{"compound": "diamond-cubic Ge", "space_group": "Fd-3m", "system": "interstitial Fe, at the measured lattice, charge +1, spin 3/2, about C3v symmetry, nucleus: Fe with 10 Ge at 2.52 to 2.92 Å, part of the defect and with the most spin", "method": "HSE06", "remark": "transition-metal guests' couplings missed their lab check; the orbital term is left out, and may be large", "isotropic ⁵⁷Fe hyperfine coupling constant A_iso [MHz]": -14.0, "iron-57 axial hyperfine constant (A∥ − A_iso)/2 [MHz]": 1.83}
{"compound": "C", "space_group": "Fd-3m", "system": "Fe_C defect, charge -1, spin 1/2, about C3v symmetry, nucleus: Fe with 4 C at 1.75 Å, part of the defect and with the most spin", "method": "r²SCAN on HSE06 geometries", "remark": "transition-metal guests' couplings missed their lab check; the orbital term is left out, and may be large", "isotropic ⁵⁷Fe hyperfine coupling constant A_iso [MHz]": 1.32, "iron-57 axial hyperfine constant (A∥ − A_iso)/2 [MHz]": 19.4}
{"compound": "GaN", "system": "Sc_Ga–Fe_Ga, charge 0, spin 5/2, about C1 symmetry, nucleus: Fe with 4 N at 1.94 to 1.97 Å, part of the defect and with the most spin", "method": "r²SCAN on HSE06 geometries", "remark": "transition-metal guests' couplings missed their lab check; the orbital term is left out, and may be large", "isotropic ⁵⁷Fe hyperfine coupling constant A_iso [MHz]": -10.8, "iron-57 axial hyperfine constant (A∥ − A_iso)/2 [MHz]": 0.10}